First-principles data

At the DFT (r2SCAN) level, La₃In₅O₁₂ [Ia-3d, cubic] shows a γ_(001) for the most stable termination of 1.07 J/m2.
According to r2SCAN+rVV10, Ruddlesden-Popper Ba2SnO4 [I4/mmm] has a γ_(001) for the most stable termination of 0.697 J/m2.
At the DFT (r2SCAN) level, scheelite-type thorium germanate shows a γ_(001) for the most stable termination of 1.077 J/m2.